Calculated properties

HfN (hafnium mononitride) (Fm-3m), Cu randomly substituted for Hf, 2.9 per 100 lattice sites, or 6% of the Hf sites by GGA-PBEsol -> RMS atomic displacement from lattice sites 0.12 Å, largest eigenvalue of the strain tensor relative to the volume-matched perfect crystal, in any cell, accurate to within 2 points 0.1 %
gas-phase dissociation Y(iPr)Cl2⁺ → YCl2 + iPr⁺ by ωB97M-V//ωB97X-D3(BJ) (remark: not checked against measurements) -> dissociation energy at 0 K 2.28 eV
C-type yttrium(III) oxide, Ge-O pair (Ge_Y–O_i), charge +2, spin 1/2, on the Y site with 6 O at a mean 2.28 Å, about C1 symmetry, nucleus: Y with 7 O at 2.23 to 2.54 Å, 2.26 Å from the atom with the most spin by r2SCAN on HSE06 geometries -> atomic spin population (Voronoi partitioning) -0.011 electrons
polar orthorhombic (Pca21) ZrO2 with La on 6.25% of the cation sites and compensating vacancies on 1.56% of the O sites, (111) film at +1% biaxial strain, one quasi-random Zr30La2O63 cell, uniform polarization reversal with oxygen crossing the cation planes, through Pbcm by r2SCAN+rVV10 (remark: not checked against measurements) -> ΔEsw (switching barrier) 129.4 meV per formula unit, end-point energy difference of the switching path (final minus initial) at fixed dopant arrangement 2.7 meV per formula unit, ferroelectric polarization Ps along c, half of the total reversal 2P_s 67.0 μC/cm2, spontaneous polarization in the film thickness direction 38.5 μC/cm2
corundum (aluminium oxide), C-Y pair (C_O–Y_Al), charge 0, spin 1, about C1 symmetry, nucleus: Al with 5 O at 1.85 to 2.03 Å and 1 C at 1.93 Å, 1.93 Å from the atom with the most spin by r2SCAN on HSE06 geometries (remark: the isotropic part lacks core polarization) -> a_iso(²⁷Al) -30.2 MHz, ²⁷Al anisotropic hyperfine constant b (A∥ = a + 2b) 1.28 MHz
amorphous Ga-Zn-O with Ga:Zn = 5:1, Ga atom (bonded to 4 O; 3.47 Å from the defect) at an O vacancy (charge 0; the missing O was bonded to 3 Ga; nearest metals Ga at 1.2 Å, Ga at 1.7 Å, Ga at 2.6 Å, Ga at 3.1 Å and Ga at 3.1 Å) by HSE06 on r2SCAN geometries (remark: such values missed their lab check; a learned potential made the glass; includes a lasting rearrangement of the glass) -> ⁷¹Ga C_Q -16.6 MHz
amorphous-phase Ga2O3, O atom (bonded to 3 Ga; 2.85 Å from the defect) at interstitial H (charge -1; as a hydroxyl; nearest metals Ga at 2.4 Å, Ga at 2.6 Å, Ga at 2.6 Å, Ga at 2.7 Å and Ga at 2.8 Å) by r²SCAN (remark: not checked against measurements; a learned potential made the glass; metals trap two of the electrons; includes a lasting rearrangement of the glass; without the cell's charged background, about 0.2 eV higher per unit of positive charge; with the core hole its sign may differ) -> O 1s binding energy shift in the initial-state approximation, relative to the O mean in the pristine film -0.93 eV, initial-state O 1s core-level binding energy shift relative to the same atom in the defect-free structure 0.02 eV
gas-phase reaction SiCl3(Me-amd) → SiCl3 + Me-amd, Me-amd: N,N'-dimethylacetamidinato by a collision-limit estimate on CCSD(T)//PBE0-D3(BJ) (remark: not checked against measurements; the program warned about an electronic state) -> common logarithm of an upper bound on the high-pressure-limit rate constant in s⁻¹ at 200 °C -26.6, common logarithm of an upper bound on the high-pressure-limit rate constant in s⁻¹ at 300 °C -18.4, common logarithm of an upper bound on the high-pressure-limit rate constant in s⁻¹ at 400 °C -12.6
monoclinic hafnium dioxide (P2_1/c), F-Ti pair (F_O–Ti_Hf), on the O site with 3 Hf neighbours at a mean 2.08 Å, net spin 0 μB at charge +1 and 1 μB at charge 0, in a metastable form at charge 0 by r²SCAN (remark: such barriers missed their lab check, and real ones can be far lower) -> Marcus barrier height for electron trapping at the defect with charge +1 0.12 eV
pristine (110) surface of rutile SnO2, ordered monolayer of the amine C12H27N (R-NH2 → RNH2*, R = dodecyl), 2.33 molecules per nm², 1 per cell by rev-vdW-DF2 (remark: this kind of calculation missed its lab check; sensitive to the slab's thickness; such changes were mostly too negative) -> vacuum level shift ΔE_vac on coating, excluding band bending -2.22 eV
bare anatase TiO2(101), ordered monolayer of the carboxylic acid C13H23F3O2 (R-COOH → RCOO* + H*, R = 12,12,12-trifluorododecyl, H* on a surface anion), 3.88 molecules per nm², 3 per cell by rev-vdW-DF2 (remark: protons moved, so the layer isn't quite the equation's product) -> number of gauche dihedrals in the tail chains 0 per cell, mean molecule–substrate bond count 1.33 per molecule, average adsorbate–substrate bond length d(O–Ti) 2.07 Å
acetic acid adsorbed on Si(111), with one OH on each top Si atom, coverage 0.87 per nm², intact by r2SCAN+rVV10 (remark: an idealized termination) -> surface preparation energy (distortion to the adsorption geometry) 0.29 eV, adsorbate deformation energy 0.06 eV, interaction energy of the deformed adsorbate and surface -1.19 eV, E_ads,nl (nonlocal dispersion part of the adsorption energy) -0.22 eV